Computed values

monoclinic Na2Te5 [C2/m, No. 12] | PBEsol | average DOS within approximately ±0.2 eV of the Fermi level 0.161 states/eV per atom
MnP-type zirconium monotelluride [Pnma, No. 62], +4.5% shear strain between [010] and [001] | LDA | average DOS within approximately ±0.2 eV of the Fermi level 0.445 states/eV per atom
L12 Pt3V, +2% biaxial strain in the (001) plane | r²SCAN-L | average DOS within approximately ±0.2 eV of the Fermi level 1.094 states/eV per atom | spin polarisation near the Fermi level 65.88 % | largest on-site spin moment 1.576 Bohr magnetons | E_strain 9.852 meV atom⁻¹ | mean in-plane stress σ∥ (positive = tensile) 5.566 GPa [observed: unstrained Pt3V (phase not stated): ordered moment = 1 μB (for V, 1.7 K, atomically ordered)]
tetragonal GaPu [I4/mmm, No. 139], +2.25% uniaxial strain along [110] | PBEsol+SOC | average DOS within approximately ±0.2 eV of the Fermi level 2.205 states/eV per atom | largest on-site spin moment 4.825 Bohr magnetons | largest orbital moment magnitude on any atom 2.068 Bohr magnetons
tetragonal RuMnGdGe2 [I-4m2, No. 119], +2% biaxial strain in the (001) plane | r²SCAN | average DOS within approximately ±0.2 eV of the Fermi level 0.283 states/eV per atom | spin polarisation near the Fermi level -36.08 % | largest on-site spin moment 6.885 Bohr magnetons
SnNbSe4, ultrathin sheet | WC | average DOS within approximately ±0.2 eV of the Fermi level 0.493 states/eV per atom
BaAl2SnO6 [P4/mmm] | r²SCAN (remark: doubtful: the average over energy may be far from the value at the Fermi level itself, and can even change the other way) | average DOS within approximately ±0.2 eV of the Fermi level 0.131 states/eV per atom
half-Heusler BiNiHo | HSE06 | average DOS within approximately ±0.2 eV of the Fermi level 1.629 states/eV per atom | spin polarisation near the Fermi level -83.17 % | largest on-site spin moment 3.514 Bohr magnetons
orthorhombic Cu2W3Ta [Cmmm, No. 65], -1.5% uniaxial strain along [010] | HSE06 | average DOS within approximately ±0.2 eV of the Fermi level 0.535 states/eV per atom | E_strain 2.487 meV atom⁻¹ | longitudinal stress in uniaxial tension (+) or compression (−) -3.488 GPa
tetragonal Co4MoHf5 [P4/mmm, No. 123], +3% shear strain between [100] and [001] | LDA | average DOS within approximately ±0.2 eV of the Fermi level 1.004 states/eV per atom | spin polarisation near the Fermi level -1.74 % | largest on-site spin moment 0.502 Bohr magnetons
orthorhombic AlZr3O [Cmcm, No. 63], +1.5% biaxial strain in the (001) plane, other dimensions held | PBEsol | average DOS within approximately ±0.2 eV of the Fermi level 0.577 states/eV per atom | E_strain 7.690 meV atom⁻¹ | mean in-plane stress σ∥ (positive = tensile) 4.719 GPa
rhombohedral BiAu2AgCa4 [R-3m, No. 166] | HSE06 | average DOS within approximately ±0.2 eV of the Fermi level 0.338 states/eV per atom